[HSE06-D3(BJ)//r2SCAN+rVV10] hydroxylated α-Al2O3(0001) slab carrying 15.3 bridging OH groups per square nanometre, reaction O-H* + InEt3 → O-InEt2* + C2H6 (first ligand exchange), in-plane supercell area of 1.37 nm² (remark: not checked against measurements): E(pre-reaction complex) − E(surface) − E(gas-phase reactant) = -1.52 eV, reaction energy after byproduct desorption, relative to the separated reactants = -1.89 eV, reaction energy ΔE_r before product desorption, referenced to the separated reactants = -2.20 eV, ΔE for desorption of the volatile product = 0.31 eV
[harmonic transition-state theory on RPBE//rev-vdW-DF2] HCOOH(ads) → COOH(ads) + H(ads) on Mo(110) at a CH2CHCH2 precoverage of 2.7 nm⁻², in-plane cell area 1.12 nm² (remark: the barrier may be far too high, as the path may not begin at the reactant's lowest pose): log10 k_fwd (s⁻¹) at 200 °C = 11.7, log10 k_fwd (s⁻¹) at 300 °C = 12.0, log10 k_fwd (s⁻¹) at 400 °C = 12.3
[HSE06-D3//r2SCAN+rVV10] adsorbed SiHCl3 on rutile SnO2(110) after fluorination to 4.7 terminal plus 4.7 bridging F per nm², coverage 0.78 × 10¹⁴ cm⁻², molecular state (remark: not checked against measurements; depends on the slab's thickness; at best metastable, as a reacted form is lower in r2SCAN+rVV10): binding energy to the surface (negative if bound) = -0.50 eV
[r2SCAN+rVV10 on rev-vdW-DF2 geometries] bare Al(111), ordered monolayer of the thiol C12H10S (R-SH → RS* + ½ H2, R = biphenyl-4-yl), 4.84 molecules per nm², 2 per cell (remark: not checked against measurements): WF of the uncoated surface = 4.16 eV
[optB88-vdW//rev-vdW-DF2] elementary step SiHCl3* → SiCl3* + H* on CoSi(100) (Co/Si termination, Cl precoverage 8.5 nm⁻²), in-plane cell area 1.17 nm² (remark: the same calculation in rev-vdW-DF2 missed its lab check on clean surfaces' barriers; the surface itself rearranges; the layer rearranges into a higher form than its reference, and a lower one may exist): E_TS − E_IS, with the adsorbed reactant as initial state = 2.49 eV
[harmonic transition-state theory on optB88-vdW//rev-vdW-DF2] Al(CH3)3* → Al(CH3)2* + CH3* on Ru(0001) precovered with 9.8 O atoms/nm², in-plane cell area 1.02 nm² (remark: the same calculation in rev-vdW-DF2 missed its lab check on clean surfaces' barriers; any barrier to entering the layer is left out; no saddle, as the path falls straight to the products; may be too fast, as any rise to the separated fragments isn't counted): log₁₀ of the reaction probability per gas-surface collision at 300 °C, without blocking by the layer = 0.0
[GGA-PBEsol] orthorhombic TiSi (#62), anti-site disordering, S = 0.75, where S = 1 is full order and S = 0 a random alloy, magnetic moments started ferromagnetic (remark: the lattice partly rebuilt itself on relaxing; a cell changed shape, which a film might not allow; relaxed without spin): mean absolute local magnetic moment = 0.00 μ_B, largest absolute magnetic moment on any atom = 0.02 μ_B
[HISS] oxygen vacancy (V_O) in the vicinity of the Al2O3/GaN(0001) interface, depth 1.1 Å in a-Al2O3 from interface 2 with the N face (000-1) of GaN (remark: one site in one model; the defect moves or rebonds away from this site; the same calculation in HSE06 missed its lab check): +1/0 CTL relative to the GaN VBM = 1.74 eV
[r²SCAN] tetragonal Ru2Al3 (#139), Os2Al3-type crystal, [100] shear loading on (010), cell otherwise free to relax: length of the most stretched Ru–Al bond at 17.5% shear strain = 2.713 Å, length of the most stretched Ru–Al bond at 21% shear strain = 2.760 Å
[r2SCAN ΔSCF on HSE06 geometries] HfO2/SiO2 on Si0.5Ge0.5(001) pseudomorphically strained to Si, Hf atom (bonded to 6 O at 1.95 to 2.48 Å; 0.8 Å into the amorphous SiO2 from the SiO2/HfO2 interface nearest the channel's lower face) in a stack (remark: atoms' shifts narrowly missed their lab check; one small model of the interface; the alloy is an ordered stand-in; a final state kept from drawing electrons into an empty level; the frozen core made Hf's shifts 21% too large in test molecules; includes this model's interface dipole): hafnium 4f binding energy minus its average over the interior of the amorphous HfO2 layer = 0.46 eV
[B2GP-PLYP-D3(BJ)//ωB97X-D3(BJ)] dipolar dissociation (DD) channel e + Nb(CF3)Cl4 → Cl⁻ + [Nb(CF3)Cl3]⁺ + e (gas phase, rearranged cation) (remark: not checked against measurements): reaction threshold energy from thermochemistry at 0 K = 7.71 eV
[r2SCAN with semicore states] amorphous indium gallium zinc oxide with an atomic ratio of In:Ga:Zn = 3:2:1, O atom (bonded to 2 Ga and 1 Zn at 1.86 to 1.93 Å), melt-quench model no. 7, without defects (remark: such values missed their lab check; a learned potential made the glass): C_Q(¹⁷O) = 4.96 MHz